Relaxed structures from a DFT study of interstitial Si in Zn4SeS3 (P-43m)

They can include metastable forms and reference structures, such as a clean host or a free molecule. Learned potentials proposed many of the starting structures, and made any amorphous part.

A periodic cell (S36Se12SiZn48, charge -2), relaxed in r2SCAN:
97
Lattice="5.4591 10.9182 5.4591 5.4591 5.4591 -10.9182 -5.4591 10.9182 -5.4591" pbc="T T T"
Zn 1.283 17.782 -15.001
S 0.027 13.666 -13.668
Zn 1.433 15.038 -12.37
Zn 4.051 12.34 -12.322
Zn 4.001 17.79 -12.339
S 2.749 13.699 -10.956
Se -0.009 10.976 -10.95
Se 5.429 16.39 -10.94
S 2.713 19.116 -10.91
Se 0.115 16.089 -10.619
Zn 3.581 9.986 -9.943
Zn 1.245 12.572 -9.577
Zn 3.998 20.465 -9.569
Zn 6.856 12.331 -9.485
Zn 4.059 14.996 -9.504
Zn 1.449 17.762 -9.496
Zn 6.81 17.785 -9.535
Zn -1.516 14.887 -9.361
S 3.528 8.42 -8.414
S 5.345 19.101 -8.266
S 0.07 8.212 -8.187
S -2.701 10.891 -8.187
S 8.183 10.946 -8.176
S 2.589 11.354 -8.228
S 5.492 13.707 -8.175
S 0.046 19.098 -8.153
S 2.713 21.875 -8.196
S 2.77 16.364 -8.109
S -0.092 13.658 -8.047
Si 5.543 7.844 -7.862
Zn 6.703 20.542 -7.095
Zn 1.782 9.421 -6.977
Zn 6.72 9.541 -6.888
Zn 4.052 23.278 -6.882
Zn -1.356 12.195 -6.765
Zn 4.047 12.445 -6.834
Zn 1.393 14.985 -6.808
Zn 6.863 15.031 -6.829
Zn 4.128 17.737 -6.786
Zn 1.44 20.437 -6.844
Zn 4.191 6.555 -6.52
S 8.042 19.191 -5.885
S -2.695 8.231 -5.494
Se 0.159 10.814 -5.496
S -2.703 13.579 -5.467
S 8.186 13.651 -5.463
Se -0.002 5.473 -5.438
Se 5.399 10.997 -5.422
S 2.741 13.733 -5.372
Se -0.015 16.383 -5.417
Se 5.6 16.463 -5.352
S 2.766 19.113 -5.442
S 2.712 24.533 -5.421
S 2.764 8.063 -5.25
Zn -1.325 9.54 -4.084
Zn 1.396 12.307 -4.064
Zn 6.823 12.364 -4.057
Zn 1.424 17.778 -4.055
Zn 1.366 6.83 -3.96
Zn 4.081 9.498 -4.024
Zn -1.459 14.963 -4.049
Zn 9.505 14.996 -4.043
Zn 4.129 15.06 -4.039
Zn 4.131 20.428 -4.048
Zn 7.227 17.934 -3.949
S -2.732 5.533 -2.803
S -2.686 10.899 -2.797
S 0.005 19.104 -2.758
S -0.021 8.19 -2.7
S 2.722 10.913 -2.699
S -0.009 13.648 -2.736
S 5.41 13.637 -2.686
S 2.746 16.406 -2.701
S 2.689 5.439 -2.638
S 8.201 16.204 -2.587
Zn 1.4 3.971 -1.352
Zn 4.08 6.854 -1.385
Zn 1.383 9.52 -1.395
Zn 4.027 12.3 -1.377
Zn 6.808 14.914 -1.351
Zn 1.388 14.982 -1.415
Zn -1.417 17.795 -1.429
Zn 4.122 17.819 -1.421
Zn 1.389 20.435 -1.424
Se 0.029 5.485 -0.029
S 2.717 8.18 -0.013
Se 5.46 10.901 0.005
S 2.709 13.656 0.01
Se -0.005 16.405 -0.016
Zn 1.415 17.847 1.335
Zn 4.043 9.498 1.381
Zn 6.878 12.271 1.414
Zn 4.054 14.991 1.392
S 2.706 10.908 2.664
S 5.488 13.648 2.683
Zn 4.043 12.336 3.96
Se 5.396 10.893 5.37

A periodic cell (S36Se12SiZn48, charge -1, atomic moments summing to 0.5 μB), relaxed in r2SCAN:
97
Lattice="5.4591 10.9182 5.4591 5.4591 5.4591 -10.9182 -5.4591 10.9182 -5.4591" pbc="T T T"
S 0.041 13.646 -13.66
S 2.768 21.853 -13.607
Zn 1.45 15.008 -12.372
Zn 4.057 12.324 -12.29
Zn 4.058 17.771 -12.31
Se -0.004 10.954 -10.94
S -2.734 13.618 -10.881
S 2.741 13.69 -10.934
Se 5.464 16.375 -10.904
S 2.789 19.112 -10.865
Se 0.065 16.269 -10.807
Zn 3.643 9.89 -9.871
Zn 1.278 12.511 -9.566
Zn 6.877 12.304 -9.458
Zn -1.454 14.954 -9.455
Zn 4.07 14.985 -9.496
Zn 1.453 17.783 -9.499
Zn 6.86 17.771 -9.507
Zn 4.063 20.465 -9.517
S 3.669 8.298 -8.273
S 0.096 8.192 -8.192
S -2.674 10.889 -8.182
S 2.596 11.225 -8.229
S 5.485 13.673 -8.174
S 0.044 19.088 -8.15
S 5.408 19.088 -8.227
S 2.732 21.858 -8.182
S -0.057 13.695 -8.125
S 2.754 16.365 -8.138
Si 5.747 7.927 -7.956
Zn 6.752 20.509 -7.021
Zn 1.643 9.456 -6.905
Zn 4.058 12.377 -6.853
Zn 4.061 23.27 -6.87
Zn 6.843 9.553 -6.787
Zn -1.338 12.253 -6.814
Zn 1.398 14.986 -6.817
Zn 6.875 14.994 -6.832
Zn 4.115 17.741 -6.809
Zn 1.445 20.428 -6.837
Zn 3.928 6.598 -6.617
S 8.081 19.156 -5.76
S -2.679 8.208 -5.494
Se 0.123 10.858 -5.486
S -2.688 13.572 -5.456
S 8.19 13.617 -5.463
Se 0.007 5.451 -5.435
Se 5.409 10.956 -5.418
S 2.737 13.681 -5.416
Se 0 16.369 -5.413
Se 5.552 16.411 -5.389
S 2.774 19.099 -5.44
S 2.701 8.101 -5.237
Zn -1.298 9.496 -4.09
Zn -4.067 12.186 -4.101
Zn 9.53 14.935 -4.071
Zn 4.099 15.002 -4.055
Zn 1.434 17.765 -4.055
Zn 4.133 20.417 -4.051
Zn 4.083 9.494 -4.004
Zn 1.413 12.307 -4.044
Zn 6.834 12.328 -4.045
Zn -1.432 14.946 -4.034
Zn 7.11 17.844 -4
Zn 1.354 6.801 -3.925
S -2.715 5.5 -2.763
S -2.622 10.854 -2.767
S 0.026 19.096 -2.755
S -0.008 8.177 -2.67
S 2.721 10.897 -2.692
S 0.014 13.642 -2.717
S 5.403 13.604 -2.704
S 8.149 16.159 -2.664
S 2.766 16.391 -2.714
S 2.717 5.421 -2.647
Zn 1.416 3.962 -1.352
Zn 4.085 6.845 -1.373
Zn 1.399 9.506 -1.365
Zn 4.033 12.28 -1.37
Zn 6.784 14.866 -1.352
Zn 1.411 14.987 -1.407
Zn -1.36 17.79 -1.405
Zn 4.128 17.798 -1.421
Zn 1.415 20.419 -1.433
Se 0.039 5.458 0.004
S 2.73 8.162 0.011
Se 5.479 10.899 0.01
S 2.72 13.643 0.012
Se 0.031 16.392 0.006
Zn 4.07 9.49 1.383
Zn 6.891 12.271 1.429
Zn 4.052 14.974 1.393
Zn 1.446 17.817 1.358
S 2.734 10.889 2.695
S 5.484 13.642 2.701
Zn 4.068 12.316 3.989
Se 5.422 10.862 5.382

A periodic cell (S36Se12SiZn48, charge +1, atomic moments summing to 0.6 μB), relaxed in r2SCAN:
97
Lattice="5.4591 10.9182 5.4591 5.4591 5.4591 -10.9182 -5.4591 10.9182 -5.4591" pbc="T T T"
Zn 1.384 17.726 -14.985
S 2.724 16.368 -13.647
Si 2.704 20.907 -13.636
Zn 4.046 12.306 -12.328
Zn 1.388 14.958 -12.328
Zn 4.062 17.728 -12.311
Zn 4.316 23.596 -12.056
Se 0.009 10.912 -10.914
Se 5.468 10.896 -10.906
S 2.727 13.644 -10.927
Se -0.008 16.349 -10.913
Se 5.443 21.815 -10.928
S 2.737 18.995 -10.819
Zn 4.023 9.507 -9.513
Zn 1.409 12.316 -9.52
Zn -1.411 14.956 -9.526
Zn 3.989 15.032 -9.539
Zn 4.038 20.429 -9.486
Zn 6.861 23.225 -9.51
Zn 1.351 17.703 -9.446
S 5.343 8.067 -8.203
S -2.686 10.928 -8.235
S 2.72 10.905 -8.187
S 0.029 13.664 -8.199
S 5.366 13.747 -8.174
S -0.012 19.087 -8.168
S 5.466 19.11 -8.19
S 2.727 21.827 -8.171
S 8.185 21.833 -8.187
S 5.453 24.553 -8.186
S 2.727 16.388 -8.149
Zn 1.389 9.494 -6.862
Zn -1.328 12.262 -6.94
Zn 4.047 12.306 -6.887
Zn 4.074 17.794 -6.85
Zn 9.508 17.77 -6.861
Zn 6.856 20.439 -6.859
Zn 3.971 6.794 -6.792
Zn 1.417 14.984 -6.847
Zn 6.861 15.005 -6.847
Zn 1.386 20.425 -6.849
Zn 4.062 23.224 -6.842
Zn 6.587 9.175 -6.604
S -2.757 13.524 -5.572
Se 0.002 10.891 -5.461
Se 5.456 10.925 -5.453
S 2.743 13.64 -5.472
Se 5.46 16.393 -5.45
Se 10.905 16.366 -5.465
S 2.72 19.094 -5.465
S 8.182 19.102 -5.467
Se -0.004 5.457 -5.448
S 2.719 8.199 -5.428
S 8.174 13.747 -5.352
Se -0.003 16.372 -5.45
Zn -1.167 14.616 -4.314
Zn -1.416 9.501 -4.068
Zn 1.469 12.255 -4.11
Zn 4.069 14.971 -4.072
Zn 6.855 17.789 -4.053
Zn 4.067 20.411 -4.086
Zn 1.39 6.856 -4.046
Zn 4.072 9.509 -4.034
Zn 6.876 12.307 -4.037
Zn 9.527 15.044 -3.969
Zn 1.413 17.771 -4.038
S 2.727 5.449 -2.734
S -0.016 8.187 -2.732
S 2.774 10.94 -2.746
S 0.099 13.54 -2.709
S 5.451 13.638 -2.737
S 2.743 16.369 -2.732
S 8.133 16.377 -2.692
S 5.45 19.101 -2.729
S 0.127 19.231 -2.732
Zn 1.374 9.596 -1.496
Zn 1.401 4.049 -1.435
Zn 4.025 6.844 -1.393
Zn 4.067 12.337 -1.384
Zn 1.436 14.976 -1.41
Zn 6.827 14.951 -1.384
Zn 4.064 17.767 -1.396
Zn 1.494 20.517 -1.382
S 2.729 8.319 -0.121
Se 0.008 10.913 0.008
Se 5.473 10.939 -0.003
S 8.184 13.642 -0.004
S 2.732 13.653 0.012
S 2.727 19.095 0
Zn 1.14 7.218 1.139
Zn 4.078 9.549 1.393
Zn 1.405 12.319 1.405
Zn 6.865 12.329 1.405
Zn 4.061 14.984 1.406
S 2.894 6.526 2.568
S 2.73 10.912 2.727
S 5.447 13.64 2.729

A periodic cell (S36Se12SiZn48, charge +3, atomic moments summing to 0.6 μB), relaxed in r2SCAN:
97
Lattice="5.4591 10.9182 5.4591 5.4591 5.4591 -10.9182 -5.4591 10.9182 -5.4591" pbc="T T T"
Si 1.257 17.898 -14.842
Zn 4.047 12.282 -12.327
Zn 4.054 23.278 -12.301
Zn 1.28 14.814 -12.21
Zn 4.064 17.793 -12.124
S 2.758 13.639 -10.918
Se 0.011 16.386 -10.938
S 2.67 19.123 -10.918
Se 5.424 21.823 -10.934
Se 5.499 5.574 -10.812
Zn 3.926 9.597 -9.607
Zn 1.38 12.326 -9.551
Zn -1.412 14.973 -9.551
Zn 6.845 12.367 -9.524
Zn 4.056 14.991 -9.495
Zn 1.386 17.776 -9.492
Zn 6.862 17.785 -9.484
Zn 4.036 20.439 -9.509
Zn 6.846 23.185 -9.525
S 5.294 8.227 -8.193
S 2.709 10.962 -8.186
S 8.138 10.958 -8.157
S 0.016 13.687 -8.209
S 5.462 13.669 -8.188
S 2.717 16.382 -8.198
S 8.208 16.397 -8.155
S 5.43 19.108 -8.203
S 2.711 21.836 -8.202
S 8.179 21.82 -8.194
S 5.448 24.542 -8.216
Zn -1.347 12.271 -7.06
Zn 1.509 9.392 -6.997
Zn 6.827 9.543 -6.851
Zn 4.086 12.342 -6.866
Zn 1.411 15.004 -6.856
Zn 6.856 15 -6.852
Zn 4.032 17.786 -6.87
Zn 9.473 17.851 -6.858
Zn 1.391 20.434 -6.873
Zn 6.804 20.45 -6.883
Zn 4.025 23.22 -6.87
Zn 3.949 6.771 -6.806
Se 0.039 10.873 -5.5
Se 5.452 10.934 -5.466
S 2.744 13.673 -5.48
S 8.201 13.688 -5.45
Se -0.001 16.4 -5.462
Se 5.431 16.383 -5.482
S 2.709 19.108 -5.466
S 8.13 19.123 -5.472
Se 5.439 21.852 -5.464
S 2.721 8.191 -5.441
S -2.754 13.6 -5.434
Zn 1.399 6.817 -4.073
Zn -1.337 9.288 -4.094
Zn 4.09 9.524 -4.061
Zn -1.317 12.266 -4.087
Zn 1.588 12.293 -4.083
Zn 6.868 12.332 -4.059
Zn 4.077 14.991 -4.058
Zn 6.811 17.769 -4.089
Zn 4.044 20.432 -4.099
Zn 9.478 14.973 -3.997
Zn -1.403 15.171 -4.007
Zn 1.381 17.825 -4.042
S -2.677 10.861 -2.76
S 2.717 16.384 -2.755
S 2.698 21.833 -2.758
S 2.764 5.466 -2.734
S 0.043 8.14 -2.696
S 5.45 8.188 -2.734
S 2.751 10.897 -2.712
S -0.022 13.637 -2.733
S 5.448 13.644 -2.741
S 8.136 16.379 -2.74
S 5.43 19.108 -2.746
S -0.007 19.156 -2.687
Zn 1.279 4.182 -1.561
Zn 4.054 6.899 -1.388
Zn 1.424 9.51 -1.385
Zn 4.087 12.32 -1.395
Zn 6.823 14.963 -1.402
Zn 4.053 17.756 -1.42
Zn 1.427 20.456 -1.391
Zn 1.505 15.071 -1.307
Se 0.012 5.452 0.013
S 2.74 8.205 0.024
Se 0.028 10.897 0.023
Se 5.457 10.91 -0.009
S 2.726 13.624 -0.002
S 8.182 13.655 -0.017
Se 5.439 16.373 -0.005
S 2.7 19.078 -0.017
Zn 6.844 12.325 1.349
Zn 4.064 9.552 1.415
Zn 4.041 14.97 1.386
S 5.45 13.631 2.715

A periodic cell (S18Se6SiZn24, charge +2), relaxed in r2SCAN with forces of up to 0.22 eV/Å left:
49
Lattice="-5.4591 -5.4591 5.4591 -5.4591 5.4591 5.4591 -5.4591 0 -10.9182" pbc="T T T"
S -8.172 -0.032 -8.157
Zn -9.475 -1.408 -6.861
Zn -6.869 1.351 -6.824
Zn -9.504 3.981 -6.807
Se -5.424 -0.013 -5.469
S -8.127 -2.732 -5.389
Se -10.915 0.033 -5.402
S -8.15 2.706 -5.43
Se -10.929 5.414 -5.384
Si -11.087 -2.8 -5.184
Zn -9.225 -4.274 -4.002
Zn -6.772 -1.384 -4.001
Zn -9.451 1.41 -3.989
Zn -12.338 3.979 -3.98
Zn -12.486 -1.085 -3.873
S -10.942 -2.745 -2.772
S -2.76 -0.105 -2.791
S -8.129 -0.005 -2.718
S -10.885 2.708 -2.692
S -5.376 2.672 -2.691
S -13.765 0.13 -2.551
Zn -4.056 -1.452 -1.379
Zn -9.424 -1.381 -1.396
Zn -6.808 1.377 -1.37
Zn -12.23 1.413 -1.319
Zn -9.486 3.995 -1.335
S -8.152 -2.763 -0.021
Se -10.878 -0.065 0.008
Se -5.401 -0.016 0.017
S -8.155 2.664 0.02
Zn -9.488 -4.069 1.374
Zn -12.219 -1.484 1.431
Zn -6.865 -1.387 1.362
Zn -9.494 1.359 1.411
Zn -6.823 3.983 1.384
Zn -4.049 1.357 1.46
S -5.474 -2.728 2.716
S -8.15 -0.02 2.735
S -10.88 2.684 2.74
S -13.518 -0.128 2.832
S -5.427 2.703 2.765
Zn -6.862 -4.237 3.854
Zn -9.477 -1.392 4.034
Zn -6.876 1.401 4.05
Zn -12.231 1.373 4.103
S -8.097 -2.747 5.539
Se -10.86 -0.06 5.495
S -8.166 2.712 5.481
Zn -9.534 1.426 6.84

A periodic cell (S18Se6SiZn24, charge +4), relaxed in r2SCAN with forces of up to 0.21 eV/Å left:
49
Lattice="-5.4591 -5.4591 5.4591 -5.4591 5.4591 5.4591 -5.4591 0 -10.9182" pbc="T T T"
Zn -6.928 1.307 -6.925
S -8.264 -2.776 -5.493
Se -5.509 -0.112 -5.533
S -8.24 2.632 -5.51
Zn -6.862 -1.537 -4.174
Zn -4.057 1.208 -4.212
Zn -9.666 1.438 -4.158
Zn -9.592 -4.096 -4.119
Zn -12.307 -1.429 -3.985
S -8.289 -0.127 -2.758
S -11.002 2.668 -2.761
S -10.971 -2.819 -2.743
S -2.817 0.01 -2.694
S -5.775 2.389 -2.738
Si -7.059 1.091 -1.565
Zn -9.603 4.028 -1.559
Zn -6.989 -4.043 -1.54
Zn -4.094 -1.503 -1.466
Zn -14.96 -1.383 -1.355
Zn -12.361 1.365 -1.379
Zn -9.675 -1.548 -1.343
Zn -5.636 3.217 -0.596
S -8.093 2.495 -0.273
Se -5.614 -0.03 -0.157
S -8.248 -2.802 -0.011
Se -10.977 -0.083 0.014
Se -0.07 -0.035 -0.032
Zn -12.498 -1.429 1.307
Zn -6.919 -1.518 1.371
Zn -9.62 1.29 1.392
Zn -4.116 1.354 1.414
Zn -6.687 4.301 1.74
S -8.063 0.104 2.608
S -5.51 -2.751 2.697
S -2.823 -0.056 2.654
S -13.706 -0.039 2.673
S -10.941 2.675 2.672
S -5.423 2.733 2.721
Zn -4.101 -1.427 4.038
Zn -6.87 -4.051 4.061
Zn -6.811 1.476 4.088
Zn -8.88 -0.836 4.412
Se -5.53 -0.063 5.433
Se -10.944 0.076 5.424
S -8.253 2.708 5.43
S -8.284 -2.742 5.451
Zn -6.904 4.034 6.824
Zn -9.426 1.459 6.986
S -8.2 -0.042 8.197

A periodic cell (S18Se6SiZn24), relaxed in r2SCAN with forces of up to 0.15 eV/Å left:
49
Lattice="-5.4591 -5.4591 5.4591 -5.4591 5.4591 5.4591 -5.4591 0 -10.9182" pbc="T T T"
Zn -7.152 1.037 -6.869
S -8.138 -2.785 -5.462
Se -5.415 -0.089 -5.464
S -8.172 2.637 -5.505
Se -10.907 5.357 -5.459
Zn -9.222 -4.268 -4.083
Zn -6.805 -1.463 -4.053
Zn -9.503 1.373 -4.064
Si -10.962 -3.591 -2.77
S -8.023 0.084 -2.786
S -5.447 -2.736 -2.673
S -2.728 -0.069 -2.732
S -10.897 2.666 -2.732
S -11.176 -1.589 -2.37
Zn -4.051 -1.42 -1.371
Zn -12.276 1.343 -1.395
Zn -6.756 1.442 -1.399
Zn -9.475 3.984 -1.415
Zn -9.232 -1.084 -1.245
S -8.17 -2.775 -0.064
Se -5.469 -0.038 0
S -8.136 2.696 0.012
Se -10.834 0.117 0.163
Zn -12.167 -1.562 1.298
Zn -9.468 -4.131 1.363
Zn -6.886 -1.432 1.383
Zn -4.081 1.308 1.442
Zn -6.833 4.039 1.393
Zn -9.436 1.468 1.522
S -10.786 -2.789 2.71
S -5.606 -2.814 2.734
S -2.955 -0.311 2.701
S -13.461 -0.245 2.711
S -5.438 2.706 2.704
S -8.154 -0.035 2.755
Zn -12.294 1.312 4.011
Zn -6.833 1.401 4.024
Zn -4.035 4.012 4.034
Zn -6.889 -4.173 4.101
Zn -4.207 -1.615 4.125
Zn -9.477 -1.438 4.073
Se -10.904 -0.044 5.442
Se -5.454 0.005 5.41
S -8.193 2.677 5.435
S -8.189 -2.798 5.516
Zn -7.094 -1.153 6.716
Zn -9.625 1.459 6.823
Zn -6.864 3.969 6.862
S -8.348 0.133 8.194

A periodic cell (S18Se6SiZn24), relaxed in r2SCAN with forces of up to 0.17 eV/Å left:
49
Lattice="-5.4591 -5.4591 5.4591 -5.4591 5.4591 5.4591 -5.4591 0 -10.9182" pbc="T T T"
Zn -6.846 1.387 -6.92
Zn -9.495 -1.356 -6.833
S -8.403 2.688 -5.765
Se -5.426 -0.042 -5.572
S -8.173 -2.712 -5.469
Zn -9.527 1.429 -4.152
Zn -9.511 -4.042 -4.074
Zn -6.812 -1.374 -4.116
Zn -12.261 -1.37 -3.999
S -8.162 0.053 -2.798
S -10.914 2.725 -2.816
S -10.874 -2.716 -2.728
S -5.487 -2.706 -2.739
S -2.678 -0.033 -2.728
S -5.796 3.175 -1.544
Zn -9.505 4.005 -1.49
Zn -9.472 -1.382 -1.44
Zn -4.059 -1.409 -1.436
Zn -12.305 1.458 -1.444
Zn -7.053 1.25 -1.153
S -8.1 -2.726 -0.114
Se -10.942 0.002 -0.09
Se -5.452 -0.075 0.031
S -8.398 2.678 0.109
Zn -12.613 -1.404 1.05
Zn -9.315 -4.153 1.289
Zn -6.906 4.046 1.304
Zn -6.87 -1.453 1.417
Zn -4.055 1.372 1.387
Zn -9.657 1.318 1.473
Si -11.029 -2.813 1.946
S -13.651 -0.022 2.646
S -5.529 2.704 2.599
S -8.223 -0.044 2.744
S -2.714 -0.035 2.689
S -5.461 -2.675 2.802
Zn -12.28 1.346 3.981
Zn -6.86 1.405 4.003
Zn -6.844 -4.057 4.059
Zn -9.28 -1.217 4.431
Se -5.488 0.005 5.436
S -8.162 2.75 5.41
S -8.076 -2.768 5.572
Se -10.898 0.201 5.616
Zn -6.838 4.074 6.798
Zn -9.471 1.566 6.93
S -8.182 0.053 8.157
Zn -9.65 -1.344 9.314
Se -10.892 0.012 10.881

A periodic cell (S18Se6SiZn24), relaxed in r2SCAN with forces of up to 0.12 eV/Å left:
49
Lattice="-5.4591 -5.4591 5.4591 -5.4591 5.4591 5.4591 -5.4591 0 -10.9182" pbc="T T T"
Zn -6.865 1.31 -6.714
S -8.057 -2.52 -6.048
Se -10.841 -0.036 -5.486
S -8.183 2.784 -5.445
Zn -9.491 -4.159 -5.289
Se -5.694 -0.154 -5.232
Zn -12.182 -1.515 -4.109
Zn -9.458 1.399 -4.092
Zn -4.234 1.365 -4.078
Zn -12.26 4.087 -4.055
Zn -7.301 -1.838 -3.723
Si -8.935 -3.638 -3.197
S -13.534 -0.106 -2.807
S -2.819 -0.002 -2.82
S -10.803 2.782 -2.811
S -8.273 0.048 -2.629
S -10.899 -2.723 -2.463
Zn -12.196 1.384 -1.607
Zn -4.005 -1.387 -1.368
Zn -6.899 1.442 -1.383
Zn -6.752 -3.981 -1.155
Zn -9.566 -1.255 -1.187
Zn -9.692 4.004 -1.149
Se -5.479 -0.001 -0.05
S -8.269 -2.715 0.114
Se -11.05 0.12 0.127
S -8.224 2.686 0.085
Zn -4.048 1.419 1.245
Zn -6.885 -1.355 1.38
Zn -6.881 4.033 1.426
Zn -12.423 -1.324 1.511
Zn -9.521 1.396 1.512
S -5.451 -2.708 2.613
S -2.648 0.154 2.579
S -5.453 2.624 2.645
S -10.972 -2.68 2.759
S -8.171 -0.009 2.774
S -10.855 2.7 2.866
S -13.62 -0.077 3.178
Zn -6.943 -4.01 3.84
Zn -4.085 -1.217 3.758
Zn -3.996 3.923 3.891
Zn -9.525 -1.386 4.066
Zn -6.828 1.383 4.09
Se -5.662 5.247 5.039
S -8.12 -2.729 5.376
S -8.14 2.723 5.487
Se -10.851 -0.051 5.572
Zn -9.428 1.367 6.874

A periodic cell (S36Se12SiZn48, charge -2), relaxed in r2SCAN:
97
Lattice="5.4591 10.9182 5.4591 5.4591 5.4591 -10.9182 -5.4591 10.9182 -5.4591" pbc="T T T"
Zn 1.343 17.79 -14.924
S 2.708 16.394 -13.65
Zn 1.394 14.958 -12.338
Zn 3.998 17.795 -12.28
Zn 4.033 23.193 -12.305
S 2.854 13.653 -11.128
S 2.681 19.155 -10.959
S 2.725 8.217 -10.903
Se -0.066 16.308 -10.939
Se 5.445 21.802 -10.916
Se 0.084 11.03 -10.848
Zn 4.383 15.09 -9.873
Zn 4.026 9.576 -9.482
Zn -1.491 14.935 -9.526
Zn 1.401 17.677 -9.518
Zn 4.056 20.366 -9.508
Zn 6.842 23.194 -9.519
Zn 1.494 12.677 -9.404
Si 3.095 16.483 -8.566
S 5.639 13.671 -8.343
S 0.011 8.225 -8.187
S 5.419 8.212 -8.164
S 2.709 10.994 -8.189
S 5.522 19.143 -8.165
S 2.731 21.807 -8.199
S 5.44 24.539 -8.211
S -0.426 13.463 -8.117
S 2.482 14.485 -7.998
Zn 3.905 12.701 -6.995
Zn 4.054 6.825 -6.864
Zn 1.414 9.587 -6.878
Zn 6.856 14.976 -6.892
Zn 4.048 17.675 -6.863
Zn 1.419 20.367 -6.878
Zn 4.07 23.183 -6.852
Zn 6.824 9.58 -6.845
Zn -1.644 12.139 -6.755
Zn 9.506 17.807 -6.849
Zn 6.846 20.5 -6.836
Zn 0.953 14.502 -6.432
Se 5.399 11.066 -5.602
Se 0.021 5.471 -5.492
S 2.744 8.211 -5.511
S 8.187 13.632 -5.467
Se -0.036 10.897 -5.417
S -2.808 13.642 -5.409
Se 5.491 16.334 -5.398
Se -0.032 16.408 -5.445
Se 10.896 16.38 -5.448
S 2.776 19.122 -5.437
S 2.659 13.505 -5.071
Zn 4.153 9.559 -4.202
Zn 1.436 6.877 -4.123
Zn 6.846 12.265 -4.088
Zn -1.419 14.968 -4.065
Zn 9.497 14.953 -4.068
Zn 1.435 17.796 -4.069
Zn 4.099 20.492 -4.094
Zn -1.426 9.504 -4.032
Zn 4.047 14.974 -3.989
Zn 6.864 17.775 -4.048
Zn 1.327 12.167 -3.827
S 2.697 5.475 -2.751
S 0.039 8.164 -2.788
S 5.456 8.214 -2.812
S 2.845 10.811 -2.754
S 5.486 13.614 -2.722
S -0.062 13.656 -2.705
S -2.715 16.343 -2.743
S 2.727 16.419 -2.696
S 8.186 16.36 -2.736
S -0.052 19.059 -2.738
S 2.618 21.711 -2.726
Zn -1.366 6.805 -1.507
Zn 4.111 6.859 -1.506
Zn 1.544 9.398 -1.499
Zn 1.388 4.054 -1.414
Zn 4.079 12.276 -1.421
Zn 1.388 14.969 -1.419
Zn 6.855 14.954 -1.426
Zn 4.069 17.823 -1.398
Zn 1.309 20.356 -1.379
Se 0.292 11.034 -0.309
S 2.771 13.654 -0.051
Se -0.002 5.444 -0.018
S 2.798 8.123 -0.041
Se 5.462 10.867 -0.016
S 8.139 13.599 -0.034
S 2.705 19.097 0.022
Zn 4.09 14.958 1.345
Zn 1.476 6.8 1.357
Zn 4.033 9.507 1.386
Zn 6.847 12.266 1.39
Zn 1.406 12.351 1.392
S 2.746 10.946 2.719
S 5.468 13.634 2.708
S 2.755 16.334 2.669

A periodic cell (S18Se6SiZn24, charge -2), relaxed in r2SCAN with forces of up to 0.12 eV/Å left:
49
Lattice="-5.4591 -5.4591 5.4591 -5.4591 5.4591 5.4591 -5.4591 0 -10.9182" pbc="T T T"
S -8.166 0.163 -8.206
Zn -6.864 1.504 -6.869
Zn -9.117 -1.026 -6.412
Se -5.53 0.005 -5.477
S -8.289 2.728 -5.475
S -7.963 -2.615 -5.007
Zn -9.551 -4.047 -4.124
Zn -9.626 1.448 -4.025
Zn -6.7 -1.267 -3.748
S -5.512 2.671 -2.919
S -10.926 -2.722 -2.774
S -2.953 -0.222 -2.808
S -8.255 0.09 -2.676
S -11.065 2.71 -2.7
Zn -12.826 1.555 -1.564
Zn -6.984 -4.14 -1.407
Zn -9.632 -1.342 -1.403
Zn -6.883 1.496 -1.438
Zn -9.642 4.021 -1.413
Zn -4.12 -1.508 -1.284
S -8.285 -2.708 -0.101
Se -11.133 0.067 -0.132
Se -5.49 0.092 -0.078
Se -0.09 -0.032 -0.01
S -8.323 2.675 -0.039
Zn -9.497 -4.105 1.304
Zn -12.387 -1.37 1.328
Zn -9.696 1.351 1.335
Zn -6.964 4 1.338
Zn -1.501 -1.413 1.414
Zn -6.817 -1.342 1.36
Zn -4.114 1.461 1.375
Si -5.781 -3.155 2.241
S -8.281 0.014 2.619
S -13.77 -0.074 2.702
S -5.556 2.715 2.693
S -10.925 2.635 2.864
S -4.084 -2.907 3.513
Zn -6.998 -4.225 3.856
Zn -9.485 -1.563 3.851
Zn -6.942 1.378 3.979
Zn -4.156 4.071 4.006
Se -11.056 -0.334 5.163
S -8.231 -2.836 5.343
Se -5.533 0.05 5.469
S -8.201 2.634 5.455
Zn -9.671 1.082 6.555
Zn -6.881 -1.551 6.726
S -8.255 -0.234 7.99

A periodic cell (S18Se6SiZn24, charge -2), relaxed in r2SCAN with forces of up to 0.19 eV/Å left:
49
Lattice="-5.4591 -5.4591 5.4591 -5.4591 5.4591 5.4591 -5.4591 0 -10.9182" pbc="T T T"
Zn -9.523 -1.532 -6.835
Zn -7.263 0.975 -6.392
S -8.142 -2.794 -5.454
Se -5.368 -0.086 -5.42
S -8.405 2.592 -5.013
Zn -9.629 -4.231 -4.096
Zn -6.839 -1.462 -4.051
Zn -12.191 3.985 -4.147
Zn -9.656 1.167 -3.789
Si -10.618 -2.412 -3.169
S -2.671 -0.033 -2.797
S -7.988 0.017 -2.643
S -10.961 2.685 -2.639
S -12.431 -2.662 -2.073
Zn -14.56 -1.603 -1.582
Zn -9.399 -1.471 -1.478
Zn -4.034 -1.389 -1.472
Zn -9.461 4.013 -1.458
Zn -6.876 -4.073 -1.448
Zn -12.348 1.322 -1.387
Zn -6.699 1.44 -1.391
S -8.081 -2.73 0.033
Se -10.895 -0.085 -0.019
Se -5.321 0.018 0.006
S -8.132 2.708 -0.022
Zn -9.534 1.355 1.327
Zn -6.773 4.086 1.303
Zn -9.447 -4.052 1.37
Zn -12.296 -1.501 1.392
Zn -6.766 -1.369 1.38
Zn -3.804 1.393 1.431
S -5.32 2.776 2.549
S -5.463 -2.771 2.705
S -10.788 -2.717 2.715
S -2.705 -0.256 2.69
S -13.588 -0.064 2.711
S -8.125 0.038 2.656
S -10.879 2.688 2.715
Zn -6.784 1.553 3.852
Zn -9.397 -1.385 4.014
Zn -6.765 -4.161 4.063
Se -5.35 0.22 5.178
S -8.137 2.75 5.33
Se -5.307 5.239 5.26
S -8.085 -2.735 5.352
Se -10.851 0.023 5.362
Zn -6.712 -1.186 6.563
Zn -9.503 1.497 6.754
S -8.154 0.162 7.981
